| compound | symmetry | case | theory | result |
|---|---|---|---|---|
| Y₂GeSiO₇ | Pm, No. 6 | -1% biaxial strain in the (001) plane | GGA-PBE | longest Y–neighbour distance in the first coordination sphere 2.548 angstrom; out-of-plane strain normal to (001) 0.734 % |
| CaYAl₈ | Cmmm, No. 65 | +2.4% uniaxial strain along [010] | GGA-PBE | longest Y–neighbour distance in the first coordination sphere 3.601 angstrom; strain averaged over the two transverse directions -1.010 % |
| M'-type YTaO₄ | - | -1% biaxial strain in the (010) plane | GGA-PBE | longest Y–neighbour distance in the first coordination sphere 2.608 angstrom; out-of-plane strain normal to (010) 1.067 % |
| KYSn₂O₆ | Amm2, No. 38 | at 2.5 GPa | r²SCAN | longest Y–neighbour distance in the first coordination sphere 2.425 angstrom; relative change in volume ΔV/V0 -1.634 % |
| Y₂AlBN₄ | Cm, No. 8 | at 10 GPa | r²SCAN | longest Y–neighbour distance in the first coordination sphere 2.801 angstrom; relative change in volume ΔV/V0 -8.130 % |
| YScIn₂N₄ | P2/m, No. 10 | -0.5% uniaxial strain along [100] | GGA-PBEsol | longest Y–neighbour distance in the first coordination sphere 2.338 angstrom; strain averaged over the two transverse directions 0.133 % |
| YAlTaNbO₈ | P2, No. 3 | -1% uniaxial strain along [010] | GGA-PBE | longest Y–neighbour distance in the first coordination sphere 2.317 angstrom; strain averaged over the two transverse directions 0.277 % |
| Y₃Ru | Pnma, No. 62 | -3% biaxial strain in the (001) plane | GGA-PBEsol | longest Y–neighbour distance in the first coordination sphere 2.951 angstrom; out-of-plane strain normal to (001) 2.964 % |
| YSc2N3 | Immm | at 6 GPa | GGA-PBE | longest Y–neighbour distance in the first coordination sphere 2.364 angstrom; relative change in volume ΔV/V0 -3.064 % |
| Y₂GaSn₂As | Amm2, No. 38 | - | GGA-PBE | longest Y–neighbour distance in the first coordination sphere 3.399 angstrom |
| YGa₂AlN₄ | Pm, No. 6 | +1.6% biaxial strain in the (001) plane | GGA-PBEsol | longest Y–neighbour distance in the first coordination sphere 2.291 angstrom; out-of-plane strain normal to (001) -1.371 % |
| LaYTa2O8 | P2 | +1.6% uniaxial strain along [001] | GGA-PBEsol | longest Y–neighbour distance in the first coordination sphere 2.546 angstrom; strain averaged over the two transverse directions -0.537 % |